Calculated properties

- Ta3W (Immm), +3.6% shear strain between [100] and [010]: rev-vdW-DF2 electronic density of states near the Fermi level (within about 0.2 eV) 0.946 states/eV per atom, average band velocity magnitude at E_F 4.924 10⁵ m/s, energy difference ΔE with respect to the unstrained lattice 4.488 meV atom⁻¹, tangential stress 2.297 GPa
- gold silver antimonide (Au2Ag6Sb) (Immm, #71): WC calculated VBM–CBM gap 0.00 eV
- C3 O1 Sn4 (Cmmm, #65): HSEsol calculated VBM–CBM gap 0.00 eV
- Pb4ZnSe5 (R-3m), on the lattice of Pb4CdSe5: HSE06 mean nearest-neighbor separation 3.008 Å, average nearest-neighbor distance at the 6-coordinate Zn site 2.829 Å
- intermetallic Co9AgCu2 (P-1, #2): PBEsol magnetization M 1.24 μ_B/atom
- corundum-type divanadium trioxide, +3% [11-20] uniaxial strain: r2SCAN lattice parameter c 13.88 Å, density ρ 4.926 g/cc, mean nearest-neighbor separation 1.958 Å, d_min(O–first shell) 1.953 Å, longest O–X distance (X = first-shell neighbor) 2.086 Å, average lateral strain -1.231 % [measured: unstrained V2O3 (R-3c): density 4.87 g/cm³ (293 K); unstrained V2O3 (corundum, R-3c): a = 4.952, c = 14.005 Å (298 K)]
- rutile tin(IV) oxide (P42/mnm, #136), +3% equibiaxial strain in (100), other strain components zero: AM05 energy difference ΔE with respect to the unstrained lattice 29.15 meV atom⁻¹, average in-plane stress (tensile positive) 12.24 GPa
- intermetallic TiPt3Al5 (Imm2, #44): PBEsol+DMFT largest lasting magnetic moment of any d shell in the paramagnetic regime 0.213 μB, largest instantaneous d-shell magnetic moment 1.586 μB, quasiparticle mass renormalisation 1.085